When the acid dissociation [Cd(C4H5O6)(H2O)6]⁺(aq) ⇌ [Cd(C4H4O6)(H2O)5](aq) + H2O + H⁺(aq) (ligand, in any protonation state: L-tartrate) is calculated with r2SCAN-D4/SMD//B3LYP-D4 with 12 explicit outer waters (remark: the same calculation in ωB97M-V/SMD missed its lab check; the method's mean absolute error on like measurements is 2.6 log units), the pK_a at 25 °C is 1.1. We ran HSE06 ΔSCF on r2SCAN+rVV10 geometries on a C atom (in C6H16N2Zr; bonded to 2 H, N and C; one of 2 alike) of the adsorbed product of the step O-H* + O-Zr(NEtMe)3* → (O)2Zr(NEtMe)2* + HNEtMe (earlier: Zr(NEtMe)4 binds at O-H and loses NEtMe as HNEtMe) on a-SiO2 with OH coverage of 4.1 nm⁻² (coverage 0.69 per nm²) (remark: not checked against measurements; one small patch, and a learned potential made the glass; the surface is metastable, as it has a lower form; the product may have lower forms) and found that its C 1s core-level shift (CLS) vs. gas-phase TEMAZ C bonded to 2 H, N and C is 0.21 eV. When C on Se's site beside C on Se's site in the same plane in free-standing monolayer 2H-WSe2 is calculated with hybrid DFT (HSE06) (remark: not checked against measurements), the formation energy when neutral (from graphite and solid Se) is 6.59 eV. When the short-circuited TiN(111)/Pca2_1-Hf0.5Zr0.5O2(001)/TiN(111) heterostructure with each electrode terminated by its Ti plane (8 cation planes thick, ordered alloy, rock-salt TiN strained to fit the film, abrupt single-domain model, polarization counted from cubic fluorite, with Hf in place of all the outermost cations at its top interface, polarized toward the top interface, at the interface that the polarization points away from) is calculated with r2SCAN+rVV10 (remark: not checked against measurements), the distance along the interface normal from the film's last cations to the 1st electrode layer is 2.78 Å, the corrugation of the electrode plane nearest the film is 0.17 Å, the total Bader charge in the interface-side half of the electrode slab is 6.16 e/nm², the average Bader charge of the film's outermost O atoms is -1.40 e and the maximum height of the film's O atoms above its outermost cation plane is 1.68 Å. We ran DFT (PBEsol) on an adsorbed zinc cluster of 2 atoms on single-layer MoS2 (lowest form found, unreacted with the surface) (remark: the same calculation in r2SCAN+rVV10 missed its lab check) and found that its cluster binding energy per atom vs. separated adatoms on the surface (positive = bound) is 0.14 eV, its single-atom removal energy, referenced to an isolated adatom on the surface is 0.29 eV, its energy per metal atom referenced to the bulk phase of the metal is 1.28 eV and its binding energy per atom relative to free atoms (positive = bound) is 0.30 eV. We ran DD-PBE0 on HSE06 geometries on the Ag_Zn–H_i complex in B4 zinc oxide (charge +1, spin 1/2, about Cs symmetry, nucleus: Ag with 3 O at 2.02 to 2.17 Å and 1 H at 2.05 Å, part of the defect and with the most spin) (remark: sensitive to the k-mesh) and found that its spin-up minus spin-down electron count in the atom's Voronoi cell is 0.390 electrons. When interstitial O in amorphous Ga-Zn oxide (Ga:Zn = 1:5) (at a site where it rests at charge 0 as a peroxide ion, with O bonded to Ga at 1.93 Å, Zn at 2.03 Å, Zn at 2.18 Å, and O bonded to Zn at 2.07 Å, Ga at 2.25 Å) is calculated with hybrid DFT (HSE06) (remark: a learned potential made the glass; not checked against measurements, and a related check on crystals missed; a single hole may be bound too weakly; one site in one model; includes a lasting rearrangement of the glass), the double acceptor level (-2/-1) below Ec is 1.51 eV and the double acceptor level (-2/-1) above Ev is 1.02 eV. We ran r2SCAN with half a core hole on an O atom (neighbours Ga at 1.85 Å (which has 4 O), Zn at 1.94 Å (4 O), Zn at 2.09 Å (4 O), Zn at 2.14 Å (2 O); 2.93 Å from the defect) at an O vacancy (charge 0; the missing O was bonded to 1 Ga and 2 Zn; nearest metals Zn at 1.3 Å, Ga at 1.8 Å, Zn at 2.8 Å, Ga at 3.0 Å and Zn at 3.1 Å) in amorphous Ga-Zn oxide (Ga:Zn = 2:1) (1 eV broadening, energy scale calibrated to ZnO's measured peak) (remark: not checked against measurements; a learned potential made the glass; includes a lasting rearrangement of the glass) and found that its O K-edge XAS peak cross-section (1st of 2 peaks) is 1.32 Mb and its O K-edge XANES peak height (absolute cross section, 2nd of 2 peaks) is 0.39 Mb. We ran ωB97M-V/SMD//B3LYP-D4 on the aqueous oxidation of the Si-C bond of Si(OH)F2-CH3 (a cluster model of a low-k organosilicate) by H2O2 with F⁻ (3 further explicit waters, etchant at 1 mol/L, its parts already together, multistep oxidation) (remark: this method missed its lab check; probably too high, as this functional overestimates saddles with a long O-O bond) and found that its Gibbs energy of TS II relative to the separated reactants, C–O bond formation, Si–C bond cleavage, O–O bond cleavage and H transfer, 25 °C is 129.5 kJ mol⁻¹. We ran DFT (PBEsol) on the band of the Si-Cl stretch of Cl bonded to Si (one mode per cell) at the reacting site before the step Cl* + H* → HCl(g) (with both atoms from the first of two neighbouring top atoms that aren't dimerised (SiH-Cl and GeH-H); each site atom also has an outer H) on otherwise hydrogen-saturated 2×1 silicon (001) surface (2.4 nm² cell) and found that its harmonic frequency is 521 cm⁻¹. When NiCl2 adsorbed on the CH3-precovered (5.2 nm⁻²), Ni/Si-terminated NiSi(111) surface (1.16 nm² cell) is calculated with optB88-vdW//rev-vdW-DF2 (remark: the same calculation in rev-vdW-DF2 missed its lab check on clean surfaces; the layer rearranges into a higher form than its reference, and a lower one may exist; it may split as it lands), the adsorption energy E_ads (negative = bound) is -3.12 eV and the weakening of adsorption relative to the clean surface (positive if weaker) is 0.91 eV. When a Ga atom (bonded to 4 O at 1.82 to 1.86 Å) in a-In–Ga–Zn–O with cation ratio In:Ga:Zn = 3:1:1 (defect-free, quenched sample 6) is calculated with LAK on r2SCAN geometries (remark: such values missed their lab check; a learned potential made the glass), the nuclear quadrupole coupling constant C_Q of ⁷¹Ga is 18.2 MHz. We ran harmonic transition-state theory on RPBE//rev-vdW-DF2 on the splitting of surface-bound N(CH3)2 into adsorbed CH3NCH2 and one hydrogen adatom on the silicon-terminated (110) face of Mo3Si precovered with 8.9 carbon atoms per square nanometer (1.35 nm² cell) (remark: the surface itself rearranges; the barrier may be too high, as the path starts above the reactants' lowest state; the layer rearranges into a higher form than its reference, and a lower one may exist; may include a further rebuilding of the surface) and found that its log10 of the forward rate constant in s⁻¹ at 200 °C is -3.2, its log10 of the forward rate constant in s⁻¹ at 300 °C is -0.5, its log10 of the forward rate constant in s⁻¹ at 400 °C is 1.4 and its log10 kb (s⁻¹ per site, unit coverages) at 300 °C is 5.4. When the removal of one surface atom as CO2(g) on diamond(111), with one H on each top C atom, after adsorbing 2.3 O per nm² (0.88 nm² cell) is calculated with HSE06//r2SCAN+rVV10 (remark: not checked against measurements; an upper bound), the E_removal (easiest site found, any ligands from the surface) is 3.44 eV. We ran hybrid DFT (HSE06) on O on N's site next to O on N's site in wurtzite AlN [P63mc] (charge -1, spin 1/2, about C1 symmetry, nucleus: Al with 4 N at 1.87 to 1.90 Å, 3.2 Å from the atom with the most spin) (remark: this charge is never the stable one; the isotropic part lacks core polarization) and found that its ²⁷Al principal hyperfine constant Aii (smallest in magnitude) is 26.7 MHz, its principal ²⁷Al hyperfine coupling of second-largest magnitude is 26.9 MHz and its largest-magnitude principal component of A(²⁷Al) is 31.2 MHz. When the reaction HBr(g) → Br(surface) + 1/2 H2(g) on ruthenium (10-10) surface, bare before adsorption, with 2.2 × 10¹⁴ Br atoms/cm² adsorbed (0.92 nm² cell) is calculated with RPBE//r2SCAN+rVV10 (remark: r2SCAN+rVV10 missed its lab check; its electronic state is in doubt; r2SCAN+rVV10's magnetism here may be an artefact), the average ΔE of reaction over the coverage range from zero to the present coverage is -1.58 eV. When an O atom (in C9H21O3Ti; bonded to C and Ti; accepting an H bond from O; one of 2 alike) of the adsorbed product of the step O-H* + Ti(OiPr)4 → O-Ti(OiPr)3* + iPrOH on a-HfO2 with OH coverage of 6.7 nm⁻² (coverage 0.84 per nm²) is calculated with r2SCAN+rVV10 (remark: one small patch, and a learned potential made the glass; the product may have lower forms), the bonded O–C distance is 1.41 Å, the bonded O–Ti distance is 1.89 Å, the H···A hydrogen-bond length (accepted from O) is 1.77 Å and the height relative to the topmost heavy atom of the surface before adsorption is 0.5 Å. We ran TASK on r2SCAN+rVV10 geometries on Br-substituted 2H-MoS2 (P63/mmc, 1% of S replaced, N_Br = 3.7×10²⁰ cm⁻³) (bulk layered crystal, periodic array of neutral dopants, at the undoped r2SCAN+rVV10 lattice, site symmetry m, no spin-orbit coupling) (remark: not checked against measurements; another form is close in energy, and other methods may prefer it) and found that its change in energy on doping of the lowest component of the split majority-spin conduction band edge is -0.103 eV, its spectral weight of the lowest CBM-derived majority-spin level is 15 %, its energy change from undoped to doped crystal for the second-lowest majority-spin sublevel of the conduction band minimum is -0.008 eV, its spectral weight of level 2 (second-lowest in energy) of the split conduction band edge, majority spin is 64 %, its doping-induced shift of the third-lowest level into which the conduction band edge splits, majority spin is 0.149 eV and its w3 of the split conduction band minimum (majority spin) is 9 %. We ran r2SCAN ΔSCF on an O atom (neighbours Zn at 2.10 Å (which has 4 O), In at 2.19 Å (5 O), Zn at 2.21 Å (5 O), In at 2.30 Å (6 O); 2.35 Å from the defect) at an O vacancy (charge +2; the missing O was bonded to 2 In and 2 Zn; nearest metals Zn at 2.1 Å, In at 2.3 Å, Zn at 2.5 Å, In at 3.0 Å and In at 3.6 Å) in amorphous In-Zn oxide (In:Zn = 1:1) (remark: not checked against measurements; a learned potential made the glass; includes a lasting rearrangement of the glass; without the cell's charged background, about 0.2 eV higher per unit of positive charge) and found that its oxygen 1s core-level binding energy minus its mean value in the film without defects is 0.19 eV. We ran DD-r2SCAN + one-dimensional multiphonon theory with HSE06 coupling on a C_i center in monoclinic zirconia [P2_1/c, no. 14] (net spin 0 μB at charge 0 and 1 μB at charge -1, in a metastable form at charge 0) (remark: one charge is never the lowest (negative U); a lower electronic state was found; such values missed their lab check badly, and real capture can be far faster) and found that its direct multiphonon electron capture cross-section at room temperature, charge state 0 is 1.8e-15 cm². We ran r2SCAN+rVV10 on gallium-doped zinc blende Zn0.67Mg0.33O, 8.33% of cation sites, with vacancy compensation on 4.17% of cation sites (stress-free, one quasi-random Zn26Mg16Ga4O48 cell) and found that its effective CN of O is 3.8 and its mean bond length around O is 1.951 Å. We ran hybrid DFT (HSE06) on a-In-Ga-Zn-O (In:Ga:Zn = 2:3:1) containing an Cl_i defect (Fermi level at the conduction band minimum, against ½Cl2) (remark: a learned potential made the glass; not checked against measurements) and found that its standard deviation of the defect formation energy across sites (q = -1) is 0.64 eV. When Er-doped polar orthorhombic HfO2 (Pca2₁) with Er on 6.25% of cation sites and charge-compensating vacancies on 1.56% of O sites ((001) film at +2% biaxial strain, one quasi-random Hf30Er2O63 cell, uniform polarization reversal through the tetragonal structure) is calculated with DFT (LDA) (remark: not checked against measurements; the tetragonal structure is no minimum here, so the path may pass by others), the energy barrier for polarization reversal is 60.6 meV per formula unit, the relative energy of the reversed state (initial state = 0, dopants not redistributed) is 12.8 meV per formula unit and the half the switched polarization along c is 46.7 μC/cm². We ran HISS on a Si dangling bond (backed by two Si and one Ge, a model of the Pb1 centre) near the interface of SiO2 on biaxially strained Si0.75Ge0.25(001) (in-plane lattice constant of Si) (1.0 Å into the Si0.75Ge0.25 from interface 1, total charge -1, reaction: Si-H → H in one of that atom's back bonds) (remark: one path at one site in one model; a carrier stays in the bands, so the reacting atoms have another charge; the same calculation in HSE06 missed its lab check) and found that its forward activation energy is 2.13 eV, its back-reaction barrier, Eb,rev is 0.10 eV and its reaction energy, ΔE is 2.03 eV. When solid-phase CdBr2 (layered structure, space group P63mc, 2 formula units per primitive cell) is calculated with rev-vdW-DF2 (remark: this method missed its lab check on differences between like compounds; melting and decomposition are ignored; this functional's sublimation energies depend on the pseudopotentials), the log10(p_vap/Pa) at 25 °C is -12.4, the log10(p_vap/Pa) at 350 °C is 1.1, the log10(p_vap/Pa) at 400 °C is 2.0, the log10(p_vap/Pa) at 450 °C is 2.8 and the temperature giving 1 Torr saturation vapor pressure over the solid is 679 K. We ran r2SCAN with semicore states on an O atom (bonded to 4 In at 2.08 to 2.24 Å) in amorphous In-Zn oxide (In:Zn = 5:1) (defect-free, quenched sample 3) (remark: such values missed their lab check; a learned potential made the glass) and found that its ¹⁷O quadrupole coupling constant (C_Q) is 1.08 MHz. When SiC (polytype 3C, space group F-43m, dopant Cd, C-site dopant occupancy 3.12%, concentration 1.5×10²¹ cm⁻³) (periodic array of neutral dopants, at the undoped r2SCAN lattice, no spin-orbit coupling) is calculated with LAK on r2SCAN geometries (remark: not checked against measurements; its carriers are neither clearly free nor bound), the computed majority-channel Cd p gap-level centroid, E − E_VBM is 1.89 eV, the computed bottom of the majority-spin Cd p level in the gap above the valence band edge is 1.52 eV, the computed top of the majority-spin Cd p level in the gap above the valence band edge is 2.19 eV, the electron occupancy of the spin-up (majority) Cd p level in the gap is 100 % and the Cd weight of the majority-spin Cd p gap level is 29 %. We ran a mean-field microkinetic model on optB88-vdW//rev-vdW-DF2 (worse than guessing on published processes) on thermal ALD of Ir on Ir(100) using Ir(hfac)(CO)2 followed by NH3 (doses: 10 Pa for 2 s then 100 Pa for 10 s, with 5 s purges, hfac: hexafluoroacetylacetonate) (remark: this model missed its lab check; the model has no sink for the precursor's carbon, so any that stays limits growth; no sign that the precursor is stable) and found that its upper temperature limit of the ALD window (scanned from 50 to 400 °C) is 400 °C. We ran RPBE//rev-vdW-DF2 on AlH(CH3)2* → Al(CH3)2* + H* on Al/Ni-terminated NiAl(110) with 7.5 preadsorbed CH3 per nm² (0.94 nm² cell) (remark: the layer rearranges into a lower form than its reference; an adsorbed state may be short-lived; the layer has a lower arrangement that the search missed; counts from the reactant's rearranged layer; the top may be too high, as its layer is in a higher form than the reactant's; the reactant is unbound in this method, so this means little) and found that its activation energy from the adsorbed reactant is 0.28 eV. We ran r2SCAN on HSE06 geometries on a Cd_Si center in beta-silicon nitride (charge -1, spin 1/2, about Cs symmetry, nucleus: Si with 4 N at 1.64 to 1.77 Å, 3.61 Å from the atom with the most spin, mean of 2 alike) (remark: the isotropic part lacks core polarization) and found that its A_iso(²⁹Si) is 3.84 MHz and its A_dip(²⁹Si) (A∥ = A_iso + 2A_dip) is -0.33 MHz. We ran BEEF-vdW on rescaled rev-vdW-DF2 geometries on Pd substituting for one Si atom in the outermost atomic layer of Si-terminated NiSi2(111) (remark: the same calculation in rev-vdW-DF2 missed its lab check on pure metals) and found that its Pd-for-Si substitution energy vs. solid palladium and silicon is 0.40 eV and its solute segregation energy (zero at the corresponding site 4.6 Å deep, negative where this site is more stable) is 0.90 eV. When the Al_Zr–Ti_Hf complex in HZO [Pc, no. 7] (an ordered alloy, in its lowest form at each charge) is calculated with DFT (r2SCAN) (remark: the pair may not be bound; the supercell may bias an open shell's anisotropy; not checked against measurements), the minimum principal component of the elastic dipole tensor, charge state -3, Fermi level at the valence band maximum (positive for expansion) is -3.2 eV, the middle eigenvalue of the elastic dipole tensor, charge state -3, EF at the valence band maximum (positive for lattice expansion) is 1.2 eV and the P_max(q = -3, EF = E_VBM), largest eigenvalue of the elastic dipole tensor (positive = expansion) is 10.9 eV.